- Ga₅Pd₁₃ in No. 12, structure optimized with r2SCAN, axes chosen so that a > c > b: r²SCAN + SOC + Boltzmann transport with a constant mean free path (remark: the same calculation in r2SCAN missed its lab check) direction-averaged ordinary low-field Hall coefficient RH at 295 K (negative for electrons) -2.33 ×10⁻¹⁰ m³/C
- polar orthorhombic (Pca21) Hf₀.₅Zr₀.₅O₂ with Sr on 6.25% of the cation sites and compensating vacancies on 3.12% of the O sites, cell and ions relaxed to zero stress, single Hf₁₅Zr₁₅Sr₂O₆₂ SQS cell, single-domain state, 1 along the long axis, 3 along P measured from the fluorite phase: r2SCAN (remark: not checked against measurements) piezoelectric coefficient d33 -1.8 pm/V, piezoelectric coefficient d31 -2.2 pm/V, piezoelectric coefficient d32 -3.9 pm/V, piezoelectric coefficient d15 -5.4 pm/V, piezoelectric coefficient d24 6.0 pm/V, effective piezoelectric coefficient d33,f of a clamped film along c -3.72 pm/V
- t-ZrO₂ (100) slab in vacuum (P42/nmc, 8 cation layers), 1 oxygen per 37 Å² of each face exchanged for 2 fluorine apiece, indices for lattice parameters 3.6, 3.6 and 5.2 Å: PBEsol on r²SCAN+rVV10 geometries (remark: not checked against measurements; it may have no barrier to the lower form; rough, as the bare film leaves this phase; only metastable) total-energy change per oxygen atom of the bare film replaced by 2 F, with uptake of HF and release of H₂O (exothermic if negative) -2.080 eV
- 4H-SiC (P63mc) at a substitutional Sb doping level of 7.6×10²⁰/cm³ (1.56% of Si lattice sites), ordered array of neutral impurities on hexagonal (h) sites, 4 nearest-neighbor C, pure host's r2SCAN lattice, local symmetry 3m, spin-orbit coupling neglected: TASK on r²SCAN geometries (remark: not checked against measurements; another form is close in energy, and other methods may prefer it) band velocity at EF normalised to the undoped value after correction for band folding by the dopant array 0.98, spectral weight of the unfolded band at the Fermi surface 98 %, Sb-projected weight of the band at EF 7.2 %, pre-doping band weight on the replaced atom at EF 1.1 %
- gaseous WCl5(NHMe2), name: pentachloro(dimethylamine)tungsten: B2GP-PLYP-D3(BJ)//ωB97X-D3(BJ) (remark: not checked against measurements) VIE 7.86 eV, AIE 7.76 eV, E(neutral) − E(anion) with both at the neutral equilibrium geometry 2.77 eV, electron affinity (adiabatic) 3.04 eV, E(neutral) − E(anion) at the anion's equilibrium geometry 3.21 eV
- amorphous oxide with a metal composition of In:Ga:Zn = 5:1:6, In atom (bonded to 5 O; 3.95 Å from the defect) at an O vacancy holding one H (charge +1; as H on metal; the missing O was bonded to 1 In, 1 Ga and 2 Zn; nearest metals Ga at 1.8 Å, Zn at 2.0 Å, In at 2.1 Å, Zn at 2.7 Å and Zn at 3.0 Å): r2SCAN (remark: not checked against measurements; a learned potential made the glass; without the cell's charged background, about 0.2 eV higher per unit of positive charge; with the core hole its sign may differ) initial-state In 1s core-level shift (CLS) from the mean In binding energy in the defect-free film 0.18 eV, In 1s BE shift (initial state only, same atom, defective minus pristine) 0.34 eV
- BaSnO₃ perovskite, (110) film at 0% biaxial strain, space group Pm-3m, pseudocubic axes a ≤ b: PBEsol on r²SCAN+rVV10 geometries (remark: this method missed its lab check) high-frequency dielectric constant along a 4.95, high-frequency relative permittivity ε∞ in the b direction 4.95, ε∞ (E ∥ c) 4.95
- hydroxylated α-Al₂O₃(0001) slab with 15.3 bridging OH per nm² of surface, ordered monolayer of the silanetriol C18H40O3Si (O-H* + R-Si(OH)3 → O-Si(OH)2R* + H2O, R = octadecyl), Γ = 5.11 molecules nm⁻², 1/cell: rev-vdW-DF2 (remark: this kind of calculation missed its lab check; the silanes aren't cross-linked) monolayer thickness (top atom of the uncoated surface to top atom of the molecules, excluding H) 22.6 Å
- adsorbate-free Cu(100), etch step NF3(g) → F (on 2 Cu) + NF2 (on 3 Cu) (NF3 breaking its N-F bond), 1.01 nm² supercell: r²SCAN+rVV10 (remark: not checked against measurements) E_ads of the reactant prior to reaction (more negative = stronger binding) -0.28 eV, product energy with respect to the separated reactants -2.63 eV
- CH₃NHC adsorbed on the Ir (111) facet: RPBE//rev-vdW-DF2 (remark: the same calculation in rev-vdW-DF2 missed its lab check) formation energy relative to CH₄(g), NH₃(g) and H₂(g) 2.17 eV
- a-InGaZnO₄ obtained at a quenching rate of 270 K ps⁻¹, Zn atom (bonded to 4 O; 2.45 Å from the defect) at an O vacancy holding one H (charge +1; as H on metal; the missing O was bonded to 1 In, 1 Ga and 2 Zn; nearest metals Ga at 1.9 Å, In at 2.2 Å, Zn at 2.3 Å, Zn at 2.5 Å and Zn at 3.6 Å): HSE06 on r²SCAN geometries (remark: such values missed their lab check; a learned potential made the glass; includes a lasting rearrangement of the glass; the sign means little, as η is near 1) ⁶⁷Zn quadrupole coupling C_Q (eQV_zz/h) 21.6 MHz
- a-HfO₂ (6.7 OH/nm²), inhibitor layer of butylamine (bound by BuNH2 + OH* → C4H10N* + H2O), surface cell area 1.19 nm²: HSE06-D3(BJ)//r²SCAN+rVV10 (remark: r2SCAN+rVV10 missed its lab check on layers' densities and losses; one patch of a glass that a learned potential made; the full layer is unfavourable at 200 °C and 100 Pa) number of molecules per unit area at saturation (until sites run out or further molecules gain over 0.5 eV less than the first) 4.2 molecules per nm²
- otherwise clean Si(001)-2×1, with its top three layers of Ge, reaction Cl* + H* → HCl(g) (recombinative desorption) at the two atoms of one dimer (Ge-Cl and Ge-H), 2.36 nm² supercell: HSE06-D3(BJ)//r²SCAN+rVV10 (remark: not checked against measurements) reaction energy to the separated products 1.84 eV, energy change of reaction up to the adsorbed products 1.84 eV, product desorption energy 0.00 eV
- Σ9 (221)[1-10] symmetric tilt grain boundary in rock-salt MgO: PBEsol (remark: not checked against measurements) work of separation per unit area 2.55 J m-2
- gaseous SiClI, name: chloroiodosilylene: binary-encounter-Bethe (BEB) theory on Hartree-Fock orbitals with an ωB97M-V threshold (remark: not checked against measurements) total electron-impact ionization cross section at 10 eV 0.142 Å², total electron-impact ionization cross section at 12 eV 1.11 Å², total electron-impact ionization cross section at 15 eV 3.03 Å², total electron-impact ionization cross section at 20 eV 6.06 Å², total electron-impact ionization cross section at 30 eV 9.51 Å², total electron-impact ionization cross section at 50 eV 11.6 Å²
- SiCl* → Cl* + Si* step on silicon-terminated TaSi₂(10-12): RPBE//rev-vdW-DF2 (remark: not checked against measurements) energy change of the surface reaction, each species adsorbed on its own 0.01 eV
- free-standing (011) slab of polar orthorhombic (Pca21) Hf₀.₅Zr₀.₅O₂ with 8 cation layers, polar axis c, Hf and Zr in alternate planes, at -1.5% biaxial strain, with 1 × (OH⁻ added on the positive face and H⁺ added on the negative face) per 36 Å² cell: r²SCAN+rVV10 (remark: not checked against measurements) interplanar spacing of cation planes 1 and 2, indexed from the surface the polarization points toward 1.428 Å, interplanar spacing of cation planes 2 and 3, indexed from the surface the polarization points toward 1.989 Å, interplanar spacing of cation planes 3 and 4, indexed from the surface the polarization points toward 1.755 Å, interplanar spacing of cation planes 4 and 5, indexed from the surface the polarization points toward 1.855 Å, interplanar spacing of cation planes 5 and 6, indexed from the surface the polarization points toward 1.770 Å, interplanar spacing of cation planes 6 and 7, indexed from the surface the polarization points toward 1.888 Å
- one S atom on pristine 2D SiO₂ (freestanding hexagonal bilayer): r²SCAN+rVV10 (remark: not checked against measurements; roughly relaxed, and needn't be a minimum or a saddle) energy relative to the free atom (held at the neck of the widest channel) 0.42 eV
- Ti-for-Al substitution at the (211) twin boundary in θ-CuAl₂, Γ = 1/0.74 atoms/nm²: RPBE (remark: not checked against measurements) min E_seg vs. substitutional solute in bulk CuAl₂ (E_seg < 0: segregation favored) -0.54 eV
- reaction Rh(CO)(NO)(g) → Rh(NO)(g) + CO(g): ωB97M-V//ωB97X-D3(BJ) (remark: not checked against measurements) bond dissociation energy D_0 1.66 eV
- model 2 of the a-SiO₂/a-InGaZnO₄ interface with a nearby O vacancy and added N, distance from interface 1 into the amorphous InGaZnO₄: 1.2 Å: HSE06 (remark: one site in one model; this method missed its lab check) isotropic 14N hyperfine parameter at the most spin-polarized atom in charge state +2 22.1 MHz
- gallium(III) nitride, N-site vacancy complexed with substitutional Li on the Ga site, μ_tot(q = +1) = 0 μB, μ_tot(q = 0) = 1 μB: HISS (remark: one charge is never the lowest (negative U); such values missed their lab check) energy released on relaxing charge state +1 from the equilibrium geometry of charge state 0 to its own 1.04 eV, Huang–Rhys factor on the q = +1 potential energy surface, starting from the q = 0 structure 43, effective vibrational energy ħΩ of the charge +1 state along the +1/0 configuration coordinate 22 meV, energy released on relaxing charge state 0 from the equilibrium geometry of charge state +1 to its own 1.10 eV, Huang–Rhys factor on the q = 0 potential energy surface, starting from the q = +1 structure 42, effective vibrational energy ħΩ of the charge 0 state along the +1/0 configuration coordinate 24 meV
- bare Ru(0001), reaction Zr(NMe2)4 → C8H23N4Zr* + H* (by C-H scission; Zr(NMe2)4 = tetrakis(dimethylamido)zirconium), 1.01 nm² cell: rev-vdW-DF2//r²SCAN+rVV10 (remark: not checked against measurements) E(adsorbed products) − E(separated reactants) -3.81 eV
- non-polar Pbcn phase of HfO₂ with 3.12% of the cations replaced by Mg and 1.56% of the O sites vacant for charge compensation, 0 GPa, Hf₃₁MgO₆₃ quasirandom supercell, single configuration: LDA (remark: not checked against measurements) minimum pseudocubic lattice parameter 4.902 Å, intermediate pseudocubic lattice parameter 5.137 Å, length of the longest pseudocubic cell edge 5.596 Å